Relaxed structures from a DFT study of these cases:
- tetrakis(dimethylamido)hafnium adsorbed on a full inhibitor layer of butanethiol (bound by BuSH + OH* → C4H9S* + H2O; 3.8 per nm²) on a disordered RuO2 layer on Ru(0001), with 3.8 OH per nm² (a model of ruthenium's native oxide)
- the reaction Hf(NMe2)4 → C8H23HfN4* + H* (by C-H scission; Hf(NMe2)4 = tetrakis(dimethylamido)hafnium) at a full inhibitor layer of butanethiol (bound by BuSH + OH* → C4H9S* + H2O; 3.8 per nm²) on a disordered RuO2 layer on Ru(0001), with 3.8 OH per nm² (a model of ruthenium's native oxide)
- the reaction [C4H9S]* + Hf(NMe2)4 → NMe2* + [C4H9S]Hf(NMe2)3 (Hf(NMe2)4 = tetrakis(dimethylamido)hafnium) at a full inhibitor layer of butanethiol (bound by BuSH + OH* → C4H9S* + H2O; 3.8 per nm²) on a disordered RuO2 layer on Ru(0001), with 3.8 OH per nm² (a model of ruthenium's native oxide)
- tetrakis(dimethylamido)hafnium adsorbed on a full inhibitor layer of butanethiol (bound by BuSH + OH* → C4H9S* + H2O; 3.8 per nm²), less one molecule per cell, on a disordered RuO2 layer on Ru(0001), with 3.8 OH per nm² (a model of ruthenium's native oxide)
- the reaction [C4H9S]* + Hf(NMe2)4 → NMe2* + [C4H9S]Hf(NMe2)3 (Hf(NMe2)4 = tetrakis(dimethylamido)hafnium) at a full inhibitor layer of butanethiol (bound by BuSH + OH* → C4H9S* + H2O; 3.8 per nm²), less one molecule per cell, on a disordered RuO2 layer on Ru(0001), with 3.8 OH per nm² (a model of ruthenium's native oxide)
- the reaction O-H* + Hf(NMe2)4 → O-Hf(NMe2)3* + HNMe2 (Hf(NMe2)4 = tetrakis(dimethylamido)hafnium) at a full inhibitor layer of butanethiol (bound by BuSH + OH* → C4H9S* + H2O; 3.8 per nm²), less one molecule per cell, on a disordered RuO2 layer on Ru(0001), with 3.8 OH per nm² (a model of ruthenium's native oxide)
- the reaction Hf(NMe2)4 → C8H23HfN4* + H* (by C-H scission; Hf(NMe2)4 = tetrakis(dimethylamido)hafnium) at a full inhibitor layer of butanethiol (bound by BuSH + OH* → C4H9S* + H2O; 3.8 per nm²), less one molecule per cell, on a disordered RuO2 layer on Ru(0001), with 3.8 OH per nm² (a model of ruthenium's native oxide)

They can include metastable forms and reference structures, such as a clean host or a free molecule. Learned potentials proposed many of the starting structures, and made any amorphous part.

A slab (C28H70HfN4O30Ru91S5, net moment 0.9 μB), relaxed in r2SCAN+rVV10 with the first 25 atoms held:
229
Lattice="13.485 0 0 -6.7425 11.6784 0 0 0 30" pbc="T T F"
Ru 1.348 0.779 6
Ru 4.045 0.779 6
Ru 6.742 0.779 6
Ru 9.439 0.779 6
Ru 12.136 0.779 6
Ru 0 3.114 6
Ru 2.697 3.114 6
Ru 5.394 3.114 6
Ru 8.091 3.114 6
Ru 10.788 3.114 6
Ru -1.349 5.45 6
Ru 1.348 5.45 6
Ru 4.045 5.45 6
Ru 6.742 5.45 6
Ru 9.439 5.45 6
Ru -2.697 7.786 6
Ru 0 7.786 6
Ru 2.697 7.786 6
Ru 5.394 7.786 6
Ru 8.091 7.786 6
Ru -4.046 10.121 6
Ru -1.349 10.121 6
Ru 1.348 10.121 6
Ru 4.045 10.121 6
Ru 6.742 10.121 6
Ru 5.385 1.562 8.039
Ru 1.349 3.895 8.034
Ru 6.742 3.873 8.03
Ru 9.418 3.876 8.032
Ru -2.67 6.226 8.015
Ru -0.018 6.24 8.033
Ru 2.716 6.239 8.036
Ru 5.398 6.237 8.041
Ru 8.087 6.249 8.028
Ru -4.044 8.553 8.033
Ru -1.34 8.569 8.044
Ru 1.353 8.568 8.031
Ru 6.741 8.563 8.02
Ru -5.372 10.922 8.043
Ru -2.705 10.894 8.043
Ru 0.002 1.542 8.064
Ru 8.099 1.536 8.078
Ru 10.776 1.529 8.09
Ru 2.68 1.569 8.082
Ru -1.361 3.895 8.054
Ru 4.039 3.895 8.069
Ru 4.077 8.593 8.081
Ru -0.008 10.897 8.068
Ru 2.712 10.89 8.102
Ru 5.385 10.916 8.066
Ru 6.765 5.385 10.041
Ru 9.444 5.438 10.005
Ru 1.342 5.511 10.033
Ru 6.821 10.227 10.046
Ru 6.67 0.751 10.134
Ru 8.089 3.026 10.138
Ru 5.415 3.087 10.114
Ru 10.73 3.089 10.065
Ru -0.034 3.173 10.072
Ru 4.087 5.47 10.108
Ru -2.696 7.733 10.072
Ru -0.011 7.79 10.118
Ru 2.765 7.784 10.095
Ru 8.164 7.787 10.13
Ru 1.243 10.021 10.138
Ru -3.995 10.068 10.104
Ru 1.31 0.831 10.178
Ru 12.174 0.841 10.198
Ru 4.033 0.869 10.154
Ru 2.611 3.172 10.175
Ru -1.303 5.442 10.194
Ru 5.421 7.708 10.178
Ru -1.322 10.103 10.157
Ru 9.405 0.861 10.263
Ru 4.235 10.064 10.288
O 2.573 10.719 11.411
O -0.691 4.178 11.761
O -2.719 9.865 11.837
O 8.806 2.209 11.922
O 9.477 5.025 11.889
O 6.495 0.611 12.032
O 6.847 4.915 12.008
O 1.188 5.907 12.03
O 4.053 1.33 12.07
O 2.275 3.353 12.15
O 5.616 7.464 12.144
O 2.972 7.899 12.067
O 1.293 0.998 12.219
O 12.022 1.185 12.167
O 4.112 5.257 12.219
O 8.421 7.636 12.163
Ru 6.823 8.953 12.211
O 5.064 9.975 12.222
Ru -3.918 11.513 12.337
Ru 4.191 3.224 12.397
Ru 6.496 11.397 12.408
Ru -0.255 7.348 12.628
Ru -3.006 7.973 12.599
Ru 1.65 9.269 12.63
Ru -2.192 5.394 12.687
Ru 6.91 2.788 12.788
Ru -0.845 10.478 12.803
O -5.389 10.251 12.875
Ru 8.226 5.81 13.121
Ru 0.819 4.379 13.216
Ru 5.678 5.886 13.268
Ru 2.648 6.331 13.251
O -1.403 8.608 13.496
O 10.922 3.732 13.572
O 5.417 3.717 13.773
O -0.587 5.726 13.781
O -3.461 6.448 13.78
O 1.266 7.715 13.821
O 0.671 10.314 13.824
Ru 9.427 2.516 14.003
O 8.045 3.995 13.973
Ru 11.801 2.019 14.067
O 0.014 2.895 14.06
H 4.433 7.862 14.081
O 10.281 0.826 14.183
S -2.558 11.369 14.275
S 7.441 1.317 14.446
O 4.293 6.949 14.383
O 7.09 6.842 14.476
H -3.84 9.36 14.624
S 13.089 0.092 14.75
H 4.327 10.492 14.716
S 2.306 4.772 14.951
C -3.205 9.982 15.268
H 7.12 6.469 15.363
H 5.7 9.569 15.381
C 5.18 10.535 15.397
H 5.706 4.453 15.515
H -2.35 9.38 15.577
H 5.61 2.111 15.735
H 0.38 5.946 15.663
H -2.871 5.104 15.843
C 6.616 1.776 16
H -1.264 4.43 15.951
H 7.899 4.58 15.969
H 2.337 7.519 16.002
H 0.27 8.959 16.009
S 10.616 2.688 16.073
H -4.739 11.243 16.084
C 1.291 5.658 16.187
H -0.774 7.574 16.259
C -2.258 4.389 16.396
H 7.977 8.947 16.441
C -4.023 10.498 16.442
H -0.718 11.434 16.416
H 7.165 2.594 16.463
C 5.482 4.783 16.532
H 2.683 10.466 16.528
H 11.341 0.344 16.815
H 4.432 4.894 16.796
C 1.947 6.884 16.8
C -0.161 8.315 16.78
C 4.755 10.941 16.799
C 6.565 0.565 16.919
H -3.4 7.711 16.883
H 1.034 4.92 16.95
C 7.799 4.882 17.02
H 7.579 0.192 17.1
C -4.784 9.375 17.147
H 8.315 5.829 17.196
H -3.359 11.005 17.154
H 3.585 9.192 17.32
C 3.468 10.282 17.272
H -0.233 2.753 17.444
N 6.39 5.022 17.412
H 2.807 6.599 17.422
H -0.826 8.917 17.402
H 5.57 10.745 17.508
H 8.282 4.13 17.649
C 0.932 7.673 17.629
C -3.879 8.272 17.689
C -2.21 4.723 17.89
H -1.573 5.611 17.995
H -5.367 9.814 17.965
H 4.9 1.321 18.054
C 5.891 0.891 18.248
H 10.282 5.027 18.235
H 1.457 8.461 18.177
H 9.053 7.558 18.308
H -3.085 8.687 18.318
H 5.501 8.657 18.288
H 0.488 7.016 18.391
H 9.611 0.24 18.547
C -0.304 3.101 18.478
H 0.441 3.888 18.621
C 3.053 10.843 18.627
H -1.637 10.604 18.691
H 6.466 1.673 18.761
H 11.084 2.771 18.771
C -1.7 3.611 18.811
H 3.263 4.944 18.833
H 6.889 7.708 18.811
H 3.071 3.185 18.863
H 2.145 10.375 19.013
H -0.03 2.264 19.125
C -0.981 11.348 19.148
C 5.945 8.159 19.157
H -0.009 10.874 19.303
H 3.247 8.17 19.401
H 3.844 10.701 19.37
C 3.298 4.06 19.486
Hf 5.885 5.344 19.531
N 5.062 7.145 19.713
H -1.716 3.982 19.842
H 6.213 8.924 19.899
H 7.518 3.204 19.993
H 9.163 3.846 19.994
N 4.594 3.938 20.142
H -1.392 11.597 20.128
H 2.486 4.179 20.216
C 3.806 7.669 20.198
C 8.192 3.909 20.502
N 7.653 5.26 20.468
H 4.377 1.885 20.553
H 9.515 6.242 20.593
H 3.189 6.862 20.596
H 8.107 7.226 21.03
H 3.968 8.402 21
C 4.635 2.823 21.06
C 8.535 6.224 21.088
H 5.631 2.714 21.493
H 8.321 3.544 21.53
H 3.921 2.961 21.883
H 8.704 5.987 22.147

A slab (C20H46O30Ru91S5, net moment 2.9 μB), relaxed in r2SCAN+rVV10 with the first 25 atoms held:
192
Lattice="13.485 0 0 -6.7425 11.6784 0 0 0 27.5" pbc="T T F"
Ru 1.348 0.779 6
Ru 4.045 0.779 6
Ru 6.742 0.779 6
Ru 9.439 0.779 6
Ru 12.136 0.779 6
Ru 0 3.114 6
Ru 2.697 3.114 6
Ru 5.394 3.114 6
Ru 8.091 3.114 6
Ru 10.788 3.114 6
Ru -1.349 5.45 6
Ru 1.348 5.45 6
Ru 4.045 5.45 6
Ru 6.742 5.45 6
Ru 9.439 5.45 6
Ru -2.697 7.786 6
Ru 0 7.786 6
Ru 2.697 7.786 6
Ru 5.394 7.786 6
Ru 8.091 7.786 6
Ru -4.046 10.121 6
Ru -1.349 10.121 6
Ru 1.348 10.121 6
Ru 4.045 10.121 6
Ru 6.742 10.121 6
Ru 5.39 1.56 8.033
Ru 1.344 3.9 8.031
Ru 6.742 3.87 8.037
Ru 9.421 3.876 8.023
Ru -2.674 6.228 8.013
Ru -0.019 6.245 8.036
Ru 2.72 6.238 8.049
Ru 5.394 6.231 8.046
Ru 8.087 6.251 8.025
Ru -4.048 8.551 8.042
Ru -1.344 8.572 8.048
Ru 1.35 8.567 8.036
Ru 6.744 8.561 8.023
Ru -5.371 10.92 8.038
Ru -2.706 10.89 8.042
Ru 0.004 1.544 8.063
Ru 8.092 1.536 8.084
Ru 10.777 1.528 8.087
Ru 2.683 1.567 8.077
Ru -1.359 3.895 8.054
Ru 4.044 3.897 8.055
Ru 4.071 8.594 8.082
Ru -0.011 10.9 8.073
Ru 2.713 10.887 8.098
Ru 5.388 10.914 8.065
Ru 6.769 5.403 10.046
Ru 9.435 5.433 9.997
Ru 1.336 5.522 10.038
Ru 6.83 10.219 10.043
Ru 6.671 0.765 10.144
Ru 4.05 0.869 10.142
Ru 8.121 3.038 10.13
Ru 5.374 3.095 10.104
Ru 10.737 3.091 10.066
Ru -0.027 3.175 10.069
Ru 4.087 5.475 10.133
Ru -2.696 7.729 10.08
Ru -0.02 7.794 10.121
Ru 2.759 7.796 10.103
Ru 8.157 7.778 10.142
Ru 1.242 10.024 10.144
Ru -3.983 10.051 10.114
Ru 1.317 0.831 10.17
Ru 12.172 0.841 10.188
Ru 9.412 0.853 10.246
Ru 2.605 3.161 10.157
Ru -1.301 5.447 10.184
Ru 5.408 7.708 10.163
Ru -1.316 10.124 10.167
Ru 4.242 10.071 10.29
O 2.575 10.729 11.412
O -0.685 4.224 11.738
O 8.862 2.14 11.881
O 9.477 5.096 11.883
O -2.783 9.821 11.852
O 4.04 1.358 12.032
O 6.794 5.107 11.996
O 1.174 5.97 12.039
O 6.535 0.601 12.108
O 12.05 1.172 12.149
O 2.214 3.416 12.106
O 5.551 7.5 12.141
O 2.939 7.958 12.079
O 1.339 0.995 12.205
O 8.404 7.609 12.199
Ru 6.831 8.955 12.224
O 5.09 10 12.227
Ru 4.107 3.293 12.341
O 4.103 5.323 12.299
Ru 6.532 11.399 12.395
Ru -3.875 11.518 12.369
Ru -3.025 7.945 12.639
Ru -2.199 5.404 12.702
Ru -0.292 7.389 12.653
Ru 1.63 9.324 12.66
Ru -0.865 10.463 12.824
Ru 7.105 2.315 12.901
O -5.365 10.245 12.872
Ru 0.819 4.423 13.194
Ru 8.184 5.782 13.171
O 10.895 3.592 13.334
Ru 5.737 6.032 13.322
Ru 2.628 6.39 13.278
O 5.501 3.135 13.521
O -1.442 8.623 13.553
O 8.109 3.921 13.818
O -0.595 5.749 13.787
O -3.445 6.415 13.823
O 1.232 7.776 13.835
O 0.672 10.431 13.824
O 0.008 2.938 14.011
Ru 11.844 2 14.052
Ru 9.449 2.486 14.076
O 10.321 0.792 14.238
H 4.375 7.934 14.223
S -2.497 11.475 14.273
O 4.269 6.99 14.416
O 7.13 6.616 14.529
S 13.216 0.144 14.751
H 5.959 9.528 14.843
S 2.312 4.767 14.921
H -3.386 9.313 14.897
S 7.483 1.483 15.009
H 4.487 10.509 15.057
H -2.031 4.93 15.45
C -3.061 10.201 15.447
C 5.53 10.397 15.363
H 6.965 3.718 15.681
H 0.445 5.999 15.75
H -1.07 9.541 15.908
H -3.944 10.633 15.928
H 5.654 2.582 16.013
S 10.755 2.698 16.033
C 6.734 2.736 16.098
H 9.011 5.077 16.053
C 1.271 5.478 16.238
H -3.017 7.087 16.188
C -2.437 4.462 16.346
C -1.964 9.868 16.449
H 2.462 7.223 16.583
H 8.034 7.321 16.708
H 5.542 8.069 16.721
H 5.448 0.203 16.815
H 0.868 4.612 16.774
C 9.787 5.167 16.82
C 5.695 10.209 16.862
H -2.301 9.01 17.039
H -1.661 4.483 17.118
C -3.435 6.643 17.096
H 4.032 8.867 17.096
H 6.762 10.236 17.113
C 2.028 6.407 17.169
C 5.105 8.878 17.317
C -1.614 11.009 17.395
H 5.223 11.041 17.395
C 7.208 2.614 17.535
C 8.781 7.379 17.504
H 8.299 2.681 17.572
H 2.862 5.878 17.645
H 9.403 4.683 17.725
H 0.287 7.532 17.73
H -4.508 8.435 17.71
H 0.412 10.379 17.827
H 6.944 1.634 17.943
H -2.67 6.737 17.878
H -2.511 11.314 17.947
H 6.838 4.69 17.951
C 1.084 6.97 18.231
H 5.502 3.633 18.36
C 6.594 3.717 18.393
H 8.348 6.943 18.408
C -0.513 10.603 18.365
H 2.281 8.705 18.743
H 0.595 6.14 18.756
C 5.34 8.616 18.797
H -0.798 9.706 18.921
H 6.409 8.624 19.024
H 4.943 7.644 19.095
H -0.297 11.388 19.093
C 1.793 7.864 19.239
H 4.86 9.377 19.418
C 7.077 3.666 19.835
H 2.562 7.31 19.782
H 8.162 3.785 19.888
H 1.093 8.271 19.972
H 6.83 2.708 20.299
H 6.625 4.455 20.438

A slab (C18H43NO30Ru91S4, net moment 0.1 μB), relaxed in r2SCAN+rVV10 with the first 25 atoms held:
187
Lattice="13.485 0 0 -6.7425 11.6784 0 0 0 30" pbc="T T F"
Ru 1.348 0.779 6
Ru 4.045 0.779 6
Ru 6.742 0.779 6
Ru 9.439 0.779 6
Ru 12.136 0.779 6
Ru 0 3.114 6
Ru 2.697 3.114 6
Ru 5.394 3.114 6
Ru 8.091 3.114 6
Ru 10.788 3.114 6
Ru -1.349 5.45 6
Ru 1.348 5.45 6
Ru 4.045 5.45 6
Ru 6.742 5.45 6
Ru 9.439 5.45 6
Ru -2.697 7.786 6
Ru 0 7.786 6
Ru 2.697 7.786 6
Ru 5.394 7.786 6
Ru 8.091 7.786 6
Ru -4.046 10.121 6
Ru -1.349 10.121 6
Ru 1.348 10.121 6
Ru 4.045 10.121 6
Ru 6.742 10.121 6
Ru 5.388 1.557 8.033
Ru 1.338 3.901 8.027
Ru 6.739 3.876 8.032
Ru 9.423 3.883 8.027
Ru -2.672 6.22 8.025
Ru -0.028 6.242 8.041
Ru 2.719 6.237 8.044
Ru 5.394 6.232 8.043
Ru 8.093 6.248 8.03
Ru -4.045 8.55 8.036
Ru -1.343 8.571 8.047
Ru 1.349 8.567 8.033
Ru 6.746 8.561 8.022
Ru -5.373 10.922 8.04
Ru -2.708 10.891 8.04
Ru 0.001 1.544 8.072
Ru 8.091 1.535 8.079
Ru 10.782 1.525 8.094
Ru 2.682 1.56 8.074
Ru -1.358 3.903 8.059
Ru 4.044 3.897 8.053
Ru 4.071 8.596 8.077
Ru -0.013 10.9 8.071
Ru 2.711 10.888 8.083
Ru 5.385 10.919 8.058
Ru 6.768 5.408 10.042
Ru 9.441 5.42 10.029
Ru 1.338 5.522 10.032
Ru 6.82 10.224 10.036
Ru 6.663 0.765 10.147
Ru 8.109 3.046 10.105
Ru 5.379 3.093 10.1
Ru 10.733 3.094 10.066
Ru -0.026 3.177 10.075
Ru 2.602 3.16 10.129
Ru 4.087 5.477 10.131
Ru -2.693 7.724 10.074
Ru -0.017 7.798 10.117
Ru 2.764 7.801 10.093
Ru 8.169 7.775 10.138
Ru 1.242 10.029 10.136
Ru -3.989 10.05 10.106
Ru 1.319 0.83 10.183
Ru 12.173 0.846 10.224
Ru 4.046 0.87 10.151
Ru 9.407 0.855 10.243
Ru 5.41 7.713 10.151
Ru -1.319 10.121 10.172
Ru -1.306 5.448 10.269
Ru 4.237 10.081 10.285
O 2.565 10.737 11.414
O 8.815 2.154 11.841
O -0.673 4.164 11.784
O -2.774 9.774 11.832
O 9.504 4.987 11.93
O 4.045 1.362 12.041
O 6.799 5.117 11.988
O 1.192 5.976 12.022
O 6.52 0.603 12.112
O 2.243 3.415 12.082
O 5.558 7.515 12.126
O 2.938 7.98 12.065
O 1.355 0.995 12.228
O 12.074 1.183 12.175
O 8.443 7.615 12.177
Ru 6.857 8.953 12.202
O 5.105 9.998 12.199
Ru 4.126 3.294 12.327
O 4.12 5.33 12.29
Ru 6.535 11.408 12.403
Ru -3.863 11.503 12.35
Ru -0.299 7.328 12.635
Ru -2.991 7.887 12.621
Ru 1.592 9.32 12.642
Ru -2.186 5.29 12.8
O -5.348 10.248 12.849
Ru -0.899 10.444 12.808
Ru 7.056 2.318 12.934
Ru 0.889 4.433 13.186
Ru 8.186 5.798 13.157
Ru 5.746 6.058 13.309
Ru 2.652 6.412 13.254
O -1.426 8.586 13.529
O 5.458 3.173 13.57
O 10.911 3.571 13.734
O -0.551 5.705 13.829
O -3.443 6.387 13.832
O 1.22 7.778 13.817
O 0.647 10.44 13.808
O 8.006 4.009 13.883
Ru 9.246 2.519 13.961
O 0.175 2.939 14.016
H 4.381 7.985 14.122
O 10.466 1.137 14.234
S -2.546 11.375 14.287
Ru 12.13 2.005 14.373
O 4.279 7.055 14.38
H 4.284 10.508 14.372
O 7.143 6.691 14.48
H -3.597 9.232 14.622
S 6.355 11.586 14.78
S 2.399 4.794 14.897
S 7.458 1.447 15.02
C 4.964 10.488 15.226
H 5.41 9.49 15.307
C -3.242 10.026 15.291
H 2.319 10.535 15.591
H 6.844 3.635 15.805
H 0.906 6.431 15.8
H -1.318 9.23 15.806
H -4.135 10.451 15.76
H 4.743 2.29 15.856
H -1.388 4.715 15.979
H 10.491 4.01 16.108
N -1.427 2.6 16.186
C 6.821 2.637 16.246
H -3.125 7.513 16.181
C 1.539 5.664 16.253
C -2.259 9.472 16.308
H 10.859 0.287 16.538
C -1.968 3.918 16.469
H 2.917 9.156 16.494
C 2.835 10.249 16.513
C 4.227 10.878 16.5
C 5.428 2.24 16.707
H 0.615 2.664 16.687
H 3.239 6.911 16.652
H 0.9 4.93 16.753
H 5.432 1.198 17.048
C -2.821 8.214 16.967
H -0.2 1.154 17.091
C -0.331 2.236 17.056
H 7.535 2.605 17.075
H -2.035 10.234 17.064
C 2.567 6.25 17.208
H -0.938 7.211 17.302
H 2.828 2.886 17.39
H 4.8 10.576 17.384
H -1.956 4.09 17.549
H 4.973 4.187 17.479
H -3.728 8.466 17.528
H 3.188 5.445 17.611
H 8.65 0.108 17.717
H 0.989 10.281 17.654
C 1.999 10.696 17.704
C 4.929 3.148 17.824
C -1.804 7.543 17.879
H 1.339 7.849 17.962
H -0.509 2.61 18.068
C 3.508 2.796 18.242
H -2.23 6.669 18.376
C 1.919 7.01 18.36
H 3.45 1.766 18.603
H 5.603 3.079 18.685
H -1.445 8.227 18.653
H 2.446 10.388 18.652
H 1.202 6.358 18.872
H 3.677 8.176 18.854
H 3.143 3.45 19.037
C 2.957 7.52 19.349
H 3.518 6.691 19.788
H 2.496 8.081 20.163

A slab (C28H70HfN4O30Ru91S5, net moment 1.2 μB), relaxed in r2SCAN+rVV10 with the first 25 atoms held:
229
Lattice="13.485 0 0 -6.7425 11.6784 0 0 0 30" pbc="T T F"
Ru 1.348 0.779 6
Ru 4.045 0.779 6
Ru 6.742 0.779 6
Ru 9.439 0.779 6
Ru 12.136 0.779 6
Ru 0 3.114 6
Ru 2.697 3.114 6
Ru 5.394 3.114 6
Ru 8.091 3.114 6
Ru 10.788 3.114 6
Ru -1.349 5.45 6
Ru 1.348 5.45 6
Ru 4.045 5.45 6
Ru 6.742 5.45 6
Ru 9.439 5.45 6
Ru -2.697 7.786 6
Ru 0 7.786 6
Ru 2.697 7.786 6
Ru 5.394 7.786 6
Ru 8.091 7.786 6
Ru -4.046 10.121 6
Ru -1.349 10.121 6
Ru 1.348 10.121 6
Ru 4.045 10.121 6
Ru 6.742 10.121 6
Ru 5.394 1.573 8.048
Ru 1.337 3.899 8.028
Ru 4.03 3.89 8.024
Ru 9.418 3.859 8.047
Ru -2.678 6.224 8.023
Ru -0.018 6.242 8.044
Ru 2.704 6.238 8.028
Ru 5.411 6.234 8.044
Ru 8.084 6.247 8.042
Ru -4.044 8.555 8.03
Ru -1.343 8.57 8.048
Ru 1.34 8.574 8.032
Ru 6.742 8.558 8.008
Ru -5.378 10.919 8.05
Ru 5.38 10.913 8.049
Ru 0.014 1.544 8.056
Ru 8.093 1.54 8.094
Ru 2.692 1.56 8.086
Ru 10.781 1.553 8.083
Ru -1.376 3.899 8.054
Ru 6.743 3.875 8.056
Ru 4.071 8.596 8.073
Ru -2.703 10.905 8.051
Ru -0.011 10.895 8.061
Ru 2.696 10.894 8.089
Ru 9.418 5.42 10.02
Ru 6.793 10.164 10.021
Ru 12.169 0.841 10.148
Ru 5.376 3.113 10.114
Ru 10.723 3.065 10.12
Ru -0.036 3.172 10.054
Ru 6.764 5.438 10.099
Ru 1.35 5.513 10.052
Ru 4.061 5.459 10.059
Ru -2.691 7.75 10.07
Ru -0.013 7.785 10.123
Ru 2.748 7.797 10.074
Ru 8.167 7.806 10.129
Ru -4.032 10.115 10.075
Ru 1.348 0.785 10.178
Ru 4.048 0.843 10.2
Ru 6.717 0.752 10.17
Ru 9.449 0.807 10.189
Ru 8.085 3.033 10.181
Ru 2.591 3.131 10.16
Ru -1.3 5.463 10.208
Ru 5.403 7.725 10.16
Ru 1.237 10.018 10.151
Ru -1.353 10.078 10.16
Ru 4.224 10.095 10.273
O 2.565 10.741 11.418
O -0.724 4.19 11.709
O 9.417 5.222 11.905
O -2.507 9.831 11.925
O 2.974 7.993 12.026
O 6.697 0.314 12.098
O 12.131 1.177 12.085
O 2.129 3.254 12.112
O 3.973 5.319 12.097
O 6.759 5.423 12.08
O 1.308 5.819 12.094
O 5.436 7.614 12.15
O 1.399 0.914 12.246
O 4.202 1.313 12.192
O 7.96 2.774 12.19
O 8.48 7.697 12.167
Ru 6.839 8.958 12.226
O 5.098 10.044 12.179
Ru 4.022 3.319 12.35
Ru -3.812 11.433 12.388
Ru 6.58 11.396 12.401
Ru 6.177 2.099 12.544
Ru -0.167 7.251 12.65
Ru -2.918 7.948 12.618
Ru -2.227 5.364 12.69
Ru 1.701 9.303 12.677
O 10.684 3.444 12.941
O -5.341 10.228 12.915
Ru -0.739 10.265 12.866
Ru 0.715 4.241 13.204
Ru 8.228 5.936 13.248
Ru 5.388 6.107 13.297
Ru 2.828 6.431 13.283
O 5.455 3.794 13.434
O 9.938 1.12 13.537
O -1.317 8.466 13.585
O -0.612 5.64 13.77
O -3.381 6.474 13.832
O 1.367 7.689 13.827
Ru 11.647 1.96 13.896
Ru 9.025 2.741 13.947
O -0.236 2.905 14.019
O 0.743 10.252 13.968
O 8.293 4.423 14.292
O 6.907 6.837 14.287
H 4.322 8.111 14.349
S -2.463 11.251 14.323
H 3.973 10.523 14.387
O 4.169 7.182 14.591
H -3.508 9.1 14.647
S 12.767 0.016 14.69
S 2.445 4.605 14.725
S 7.089 1.639 14.759
H 5.282 9.502 15.054
C 4.768 10.465 15.137
H -2.583 4.932 15.305
C -3.164 9.898 15.318
H 6.477 3.789 15.614
H 1.748 1.46 15.703
H 5.201 2.58 15.84
H -4.066 10.321 15.767
H 2.4 11.54 15.839
S 10.472 2.627 15.852
C 6.275 2.766 15.935
H 0.039 5.876 15.92
H -1.347 8.903 15.892
H 7.296 9.543 16.035
H 1.197 7.167 16.113
C -2.461 4.33 16.202
H 8.309 8.105 16.232
H 2.273 9.859 16.282
H -1.391 4.252 16.417
C 2.017 5.197 16.398
C -2.22 9.349 16.375
C 0.886 6.202 16.525
C 4.241 10.708 16.558
C 2.721 10.812 16.591
H 2.878 0.578 16.74
C 2.103 1.35 16.74
H -0.321 2.287 16.651
C 7.54 8.726 16.717
H 2.964 5.592 16.778
H 6.651 8.083 16.816
H -2.759 8.534 16.876
H -1.174 11.145 16.934
H 2.602 2.293 17.018
H 1.785 4.286 16.957
H 4.663 11.637 16.958
H 9.216 5.033 17.138
H 4.59 9.91 17.222
C 6.753 2.53 17.358
H 7.849 2.564 17.393
C 10.284 4.955 17.373
C -1.78 10.369 17.417
H -2.829 5.984 17.457
N 1.026 1.017 17.648
H 6.461 1.527 17.689
C 0.013 2.046 17.669
H -2.66 10.865 17.84
H 1.126 11.381 17.942
H 6.527 4.566 18.01
C 0.456 6.369 17.982
H -0.436 7.001 18.003
N 7.981 9.237 17.997
C 2.204 11.223 17.96
H 0.388 2.98 18.122
H -0.862 1.726 18.241
H 5.086 3.588 18.217
H -0.102 9.225 18.167
H 9.416 0.48 18.282
C 6.179 3.571 18.314
H 0.149 5.396 18.385
H -4.208 7.613 18.417
H 1.909 7.911 18.441
C -0.998 9.718 18.547
H 10.009 3.254 18.667
C 10.49 4.238 18.703
H 2.417 10.464 18.717
H -1.925 4.047 18.843
C 1.534 6.978 18.871
C 8.424 8.154 18.852
Hf -5.581 11.081 18.874
H 2.388 6.307 18.991
H 7.625 7.412 19.016
H 3.562 1.361 19.107
H -1.611 8.966 19.053
H -0.681 10.446 19.295
H 5.521 9.085 19.568
H 8.899 5.28 19.749
C 6.566 3.294 19.759
H -4.743 8.519 19.835
H 7.652 3.247 19.869
C 9.956 5.038 19.883
H 1.15 7.201 19.869
C 3.692 0.813 20.044
H -2.987 5.983 19.987
H 4.268 10.248 20.037
N 6.245 10.991 20.033
H 4.72 0.419 20.057
H 6.161 2.337 20.093
C 5.298 9.919 20.236
N -4.031 11.436 20.174
H 6.195 4.069 20.433
H 11.736 0.901 20.67
H -0.012 1.234 20.744
H 10.057 4.489 20.82
C 12.718 0.452 20.887
H 3.619 1.541 20.867
H 5.323 9.546 21.272
H -2.902 10.169 21.449
C -3.858 10.714 21.416
H -4.663 9.987 21.562
H 12.728 0.178 21.953
H -3.874 11.392 22.283
